Formula & Space group & System & Method & Remark & Result \\
\hline
SrSnO$_{3}$ (strontium stannate) & No. 74 & +1% (100) biaxial strain & LMBJ & - & electron band mass 0.37 mₑ \\
C$_{6}$H$_{4}$Br$_{2}$O$_{2}$S & No. 7 & -2% (001) biaxial strain & PET-MAD-S 1.6+D3(BJ) (machine-learned potential) & - & mean atomic volume 13.3 Å3/atom \\
CuAlSnSe4 & Imma & - & PET-OMat-S (machine-learned potential) & - & ΔE$_{f}$ -0.49 eV/atom \\
BeZn$_{6}$Te$_{7}$ & No. 146 & - & WC & doubtful: it includes the strain energy of another functional's geometry & ΔE$_{f}$ -0.38 eV/atom \\